Computed values

Ca4SrTe5 [R-3m] was studied in PBEsol, where its cell volume per atom equals 32 Å³ per atom.
Within HSE12s, Sc6IrCo5 [Cmmm] (+4.5% strain along the [001] axis, no transverse cell relaxation) is found to have a calculated band gap of 0.0 eV.
RbNaZnS2 [C2/c] was studied in r²SCAN, where its electron effective mass m* equals 0.29 m₀.
BaTl2Se2O8 [R-3m] was studied in PBEsol, where its lowest zone-center optical phonon frequency (negative if imaginary) equals -38.78 1/cm, its one-third of the trace of the high-frequency dielectric tensor equals 3.838, its long-wavelength refractive index n∞ averaged over polarisation directions equals 1.959 and its signed birefringence (nε − nω) equals 0.024.
Within MACE-MPA-0 (machine-learned potential), LaBiFe2O6 [Pmn21] is found to have a cell volume per atom of 13 Å³ per atom.
Within MS-PBEl, Ti4AlSiC2 [P-6m2] is found to have a calculated band gap of 0.0 eV.
Within r²SCAN, Sr4Zr3O10 [I4/mmm] (uniaxially strained by +1% along [110]) is found to have a strain energy of 0.843 meV/atom and a uniaxial stress σ (positive in tension) of 1.959 GPa.
Pb2CdSSe2 [I4mm] (biaxially strained by +1.6% in the (001) plane, cell otherwise fixed) was studied in HSE06, where its calculated minimum vertical band gap equals 1.478 eV.